Simulation summary

crystal, symmetry, functional, remark, result
Cu-Au-Zn compound Cu4Au2Zn, No. 139, DFT (r2SCAN), -, mean atoms-in-molecules (AIM) charge on Cu 0.18 e; mean atoms-in-molecules (AIM) charge on Au -0.58 e; mean atoms-in-molecules (AIM) charge on Zn 0.43 e
Hf-Au compound HfAu4, No. 87, DFT (r2SCAN), -, shear modulus G 38.1 GPa; Young's modulus (Y) 106 GPa; Poisson ratio 0.39; density ρ 18 g/cm³; B 162 GPa; universal anisotropy index A^U 2.1
Ca-Ni-Al compound CaNiAl3, No. 11, DFT (r2SCAN), -, electric field gradient Vzz at Ca 2.54 ×10²¹ V/m²; asymmetry parameter η of the Ca EFG tensor 0.03; magnitude of CQ(Ca) 2.50 MHz; highest ν_NQR(Ca) 0.536 MHz; electric field gradient Vzz at Ni 1.81 ×10²¹ V/m²; asymmetry parameter η of the Ni EFG tensor 0.90
Sc-Zn-Sn compound ScZnSn, No. 194, DFT (r2SCAN), "metallic, and in good metals electrons carry most of the heat", carrier thermal conductivity at 300 K according to the Wiedemann–Franz law 29 W/(m K); Pugh's ratio B/G 1.65; longitudinal wave velocity 4.66 km/s; transverse elastic wave velocity vt 2.70 km/s; average speed of sound 3.00 km/s; Debye temperature (ΘD) 325 K; minimum phonon thermal conductivity 0.74 W/(m K)